Crystal & System & Functional & Remark & Initial-state Y 3d binding-energy shift from the perfect crystal (one atom 2.8 Å from the defect's centre) [eV] & Initial-state Y 3d binding-energy shift from the perfect crystal (one atom 3.5 Å from the defect's centre) [eV] & Initial-state Y 3d binding-energy shift from the perfect crystal (one atom 4.7 Å from the defect's centre) [eV] & Initial-state Y 3d binding-energy shift from the perfect crystal (one atom 4.9 Å from the defect's centre) [eV] & Initial-state Y 3d binding-energy shift from the perfect crystal (one atom 5.1 Å from the defect's centre) [eV] & Initial-state Y 3d binding-energy shift from the perfect crystal (one atom 5.4 Å from the defect's centre) [eV] \\
\hline
cubic Y$_{2}$O$_{3}$ & Ge$_{Y}$–Si$_{Y}$ pair, defect charge 0, 6-fold Y site (Y–O 2.25–2.33 Å) and 6-fold Y site (Y–O 2.28 Å) & DFT-r2SCAN & such values missed their lab check, which had only other elements & 0.13 & 0.43 & -0.04 & -0.08 & 0.48 & -0.02 \\